First-principles data

1. HfZrO4 in Pc, F on O's site next to W on Hf's site, polar orthorhombic phase, Hf and Zr in alternate (001) planes, charge +1, spin 1, on the O site with 2 Hf and 1 Zr at a mean 2.11 Å, about C1 symmetry, nucleus: O with 1 W at 2.07 Å, 2 Zr at 2.15 to 2.28 Å and 1 Hf at 2.23 Å, 2.07 Å from the atom with the most spin: PBEsol on HSE06 geometries (remark: the sign means little, as η is near 1) ¹⁷O NQCC -1.47 MHz
2. amorphous In-Ga-Zn-O (In:Ga:Zn = 10:1:1), O atom (bonded to 4 In; 2.46 Å from the defect) at an O vacancy (charge +2; the missing O was bonded to 3 In; nearest metals In at 1.8 Å, In at 2.4 Å, In at 2.5 Å, In at 3.2 Å and In at 3.3 Å): HSE06 on r2SCAN geometries (remark: such values missed their lab check; a learned potential made the glass; the sign means little, as η is near 1) ¹⁷O C_Q -2.08 MHz
3. gaseous GaBr2I, name: dibromoiodogallium: G0W0@ωB97X-D3(BJ)//ωB97X-D3(BJ) (remark: not checked against measurements) binding energy of occupied level 2, counted from the highest, with levels of like energy grouped 11.1 eV, binding energy of occupied level 3, counted from the highest, with levels of like energy grouped 11.8 eV, binding energy of occupied level 4, counted from the highest, with levels of like energy grouped 12.4 eV, binding energy of occupied level 5, counted from the highest, with levels of like energy grouped 12.7 eV, binding energy of occupied level 6, counted from the highest, with levels of like energy grouped 15.4 eV, binding energy of occupied level 7, counted from the highest, with levels of like energy grouped 21.7 eV
4. single Pt adatom on a 2-ML pseudomorphic Ag film on Pt(111): transition-state theory on PBEsol (remark: not checked against measurements; the added element's arrangement is assumed; only a scale, as the barrier is under 3 kT) k_hop per path along the easiest direction (T = 25 °C) 3.1e+11 s⁻¹, k_hop per path along the easiest direction (T = 100 °C) 4.4e+11 s⁻¹, k_hop per path along the easiest direction (T = 250 °C) 6.6e+11 s⁻¹, k_hop per path along the easiest direction (T = 400 °C) 8.2e+11 s⁻¹
5. polar orthorhombic (Pca21) HfO2 with Ce on 12.5% of the cation sites, (111) film at 0% biaxial strain, one quasi-random Hf28Ce4O64 cell, lowest unconstrained path found for polarization reversal in 32 formula units: r2SCAN+rVV10 average volume per cation in the transition-state structure 34.20 Å^3, calculated band gap E_g (at the transition state) 2.43 eV
6. H adatom on Ir(211) with a preadsorbed methylcyclopentadienyl coverage of 1.6 nm⁻², 1.82 nm² cell: rev-vdW-DF2 (remark: this method missed its lab check on clean surfaces) H2(g)-referenced formation energy -0.76 eV
7. an O vacancy near the interface of Al2O3 on As-terminated In0.5Ga0.5As(001), 1.8 Å into the amorphous Al2O3 from interface 1, the upper As-terminated (001) face of In0.5Ga0.5As against Al2O3, total charge 0, reaction: the O vacancy + H2 → 2 H on its cations: r2SCAN meta-GGA (remark: one path at one site in one model; only H's modes are counted; not checked against measurements) ZPE correction to E_a,fwd with ordinary hydrogen (protium) -0.035 eV, ZPE(TS) − ZPE(initial state), D isotope -0.025 eV, zero-point contribution to the barrier of the back reaction with hydrogen -0.056 eV, zero-point energy correction to the reverse barrier for deuterium -0.039 eV, ΔE_ZPE (reaction, H) 0.021 eV, reaction-energy shift from zero-point motion for ²H 0.015 eV
8. aqueous [Ba(C3H2O4)(H2O)6], dodecahedral, singlet, ligand bound by 2 carboxyl O; ligand, in any protonation state: malonate: B3LYP-D4/C-PCM with 12 explicit outer waters mean length of the Ba–O bonds to the ligand's carboxyl donors 2.777 Å, average barium–water bond length 2.866 Å, number of H-bonds donated to outer-shell waters 9, number of HOH···solute hydrogen bonds from the outer waters 9